First-principles data

* Sc2CrMoN4 [Cc]: r2SCAN+U D_calc 5.75 g/cm^3
* V2NiH6 (vanadium nickel hydride) [No. 11]: r2SCAN meta-GGA D_calc 4.66 g/cm^3, decomposition energy (negative if stable) 36 meV per atom, cohesive energy Ec 3.27 eV atom⁻¹, DOS(EF) 0.19 per eV per atom
* Ga4BiAs3 (gallium bismuth arsenide) [No. 215]: r2SCAN+rVV10 D_calc 6.02 g/cm^3, decomposition energy (negative if stable) 57 meV per atom, cohesive energy Ec 3.26 eV atom⁻¹, DOS(EF) 0.00 per eV per atom
* hcp tungsten: r2SCAN meta-GGA D_calc 18.72 g/cm^3, cohesive energy Ec 7.39 eV atom⁻¹, DOS(EF) 0.867 per eV per atom [observed: W (Im-3m): density 19.3 g/cm³ (bulk), cohesive energy 8.8 eV per atom (heat of atomization)]
* copper(I) phosphide (Cu3P) [No. 63]: r2SCAN+rVV10 D_calc 7.43 g/cm^3, cohesive energy Ec 4.00 eV atom⁻¹, DOS(EF) 0.092 per eV per atom [observed: Cu3P (Cu3As type, hexagonal): density 7.15 g/cm³]
* LaSnTaO6 (lanthanum tin tantalum oxide) [No. 33]: r2SCAN+rVV10 D_calc 7.50 g/cm^3, decomposition energy (negative if stable) 14 meV per atom, cohesive energy Ec 6.70 eV atom⁻¹
* TaFe4Si (tantalum iron silicide) [No. 186]: r2SCAN meta-GGA D_calc 9.57 g/cm^3, decomposition energy (negative if stable) 9 meV per atom, cohesive energy Ec 5.48 eV atom⁻¹, DOS(EF) 0.34 per eV per atom
* CoTiW2S6 (cobalt titanium tungsten sulfide) [No. 63]: r2SCAN+rVV10 D_calc 6.78 g/cm^3, cohesive energy Ec 5.47 eV atom⁻¹, DOS(EF) 0.156 per eV per atom
* LaY4BiO10 (lanthanum yttrium bismuth oxide) [No. 14], spin-unpolarized: r2SCAN+rVV10 D_calc 6.17 g/cm^3, cohesive energy Ec 6.58 eV atom⁻¹
* YBiO [P-1]: r2SCAN+rVV10 D_calc 7.61 g/cm^3, decomposition energy (negative if stable) 63 meV per atom, cohesive energy Ec 5.67 eV atom⁻¹, DOS(EF) 0.18 per eV per atom
* LaZnO2 [P-1]: r2SCAN meta-GGA D_calc 6.51 g/cm^3, decomposition energy (negative if stable) 105 meV per atom, cohesive energy Ec 5.38 eV atom⁻¹, DOS(EF) 0.06 per eV per atom
* Sc4PtSi4 [C2/m]: r2SCAN meta-GGA D_calc 5.08 g/cm^3, decomposition energy (negative if stable) 24 meV per atom, cohesive energy Ec 5.49 eV atom⁻¹, DOS(EF) 0.50 per eV per atom
* NaMnFe3W2O12 [No. 146]: r2SCAN+U D_calc 5.56 g/cm^3, decomposition energy (negative if stable) 113 meV per atom
* TiGa2Sn2 intermetallic [No. 12]: r2SCAN meta-GGA D_calc 6.78 g/cm^3, decomposition energy (negative if stable) 77 meV per atom, cohesive energy Ec 3.59 eV atom⁻¹, DOS(EF) 0.32 per eV per atom
* MgPdBi2 intermetallic [No. 156]: r2SCAN+rVV10 D_calc 8.98 g/cm^3, decomposition energy (negative if stable) 48 meV per atom, cohesive energy Ec 3.16 eV atom⁻¹, DOS(EF) 0.35 per eV per atom
* CuMo6Te8 [P-1], no spin: r2SCAN meta-GGA D_calc 7.44 g/cm^3, cohesive energy Ec 3.94 eV atom⁻¹, DOS(EF) 0.456 per eV per atom
* Zn4InP5 (zinc indium phosphide) [No. 62]: r2SCAN+rVV10 D_calc 4.49 g/cm^3, decomposition energy (negative if stable) 39 meV per atom, cohesive energy Ec 2.96 eV atom⁻¹
* KYO2 (potassium yttrium oxide) [No. 166]: r2SCAN+rVV10 D_calc 4.20 g/cm^3, decomposition energy (negative if stable) -154 meV per atom, cohesive energy Ec 5.81 eV atom⁻¹
* Y2Mn3P4 (yttrium manganese phosphide) [No. 36]: r2SCAN+rVV10 D_calc 4.31 g/cm^3, cohesive energy Ec 4.79 eV atom⁻¹, DOS(EF) 0.172 per eV per atom
* Gd3O4 [Pnma]: r2SCAN+rVV10 D_calc 9.13 g/cm^3, decomposition energy (negative if stable) 37 meV per atom, cohesive energy Ec 7.02 eV atom⁻¹
* CaNdNi6 intermetallic [No. 6]: r2SCAN meta-GGA D_calc 7.71 g/cm^3, decomposition energy (negative if stable) 4 meV per atom, DOS(EF) 0.66 per eV per atom
* Mo2Sb3P2 [No. 156]: r2SCAN+rVV10 D_calc 7.04 g/cm^3, decomposition energy (negative if stable) 149 meV per atom, cohesive energy Ec 4.19 eV atom⁻¹, DOS(EF) 0.38 per eV per atom
* lithium borocarbide (LiBC) [No. 187]: r2SCAN meta-GGA D_calc 2.15 g/cm^3, decomposition energy (negative if stable) 18 meV per atom, cohesive energy Ec 5.56 eV atom⁻¹, DOS(EF) 0.04 per eV per atom
* TiRuS3 (titanium ruthenium sulfide) [No. 2]: r2SCAN+rVV10 D_calc 4.85 g/cm^3, cohesive energy Ec 5.31 eV atom⁻¹
* Ta7Bi intermetallic [No. 210], spin-unpolarized: r2SCAN meta-GGA D_calc 16.19 g/cm^3, cohesive energy Ec 7.22 eV atom⁻¹, DOS(EF) 0.835 per eV per atom
* BaNi2Fe2N4 (barium nickel iron nitride) [No. 6]: r2SCAN meta-GGA D_calc 5.66 g/cm^3, decomposition energy (negative if stable) 84 meV per atom, cohesive energy Ec 4.69 eV atom⁻¹, DOS(EF) 0.29 per eV per atom
* Tl2Cd3Te4 (thallium cadmium telluride) [No. 115]: r2SCAN+rVV10 D_calc 6.77 g/cm^3, decomposition energy (negative if stable) 36 meV per atom, cohesive energy Ec 2.50 eV atom⁻¹
* AgSbTe3 [No. 160]: r2SCAN+rVV10 D_calc 6.82 g/cm^3, decomposition energy (negative if stable) 36 meV per atom, cohesive energy Ec 2.75 eV atom⁻¹
* Ag2AuF6 (silver gold fluoride) [No. 84]: r2SCAN meta-GGA D_calc 5.72 g/cm^3, cohesive energy Ec 2.79 eV atom⁻¹
* ZrW2B4 (zirconium tungsten boride) [No. 71]: r2SCAN meta-GGA D_calc 11.63 g/cm^3, decomposition energy (negative if stable) 55 meV per atom, cohesive energy Ec 7.23 eV atom⁻¹, DOS(EF) 0.28 per eV per atom
* potassium oxide (K2O) [No. 227]: r2SCAN meta-GGA D_calc 1.68 g/cm^3, decomposition energy (negative if stable) 113 meV per atom, cohesive energy Ec 2.57 eV atom⁻¹ [observed: K2O (Fm-3m): cohesive energy 2.72 eV per atom (heats of formation); K2O (cubic, Fm-3m): density 2.32 g/cm³ (298 K)]
* Rb2NiSe3 (rubidium nickel selenide) [No. 2]: r2SCAN meta-GGA D_calc 4.31 g/cm^3, decomposition energy (negative if stable) 2 meV per atom, cohesive energy Ec 3.18 eV atom⁻¹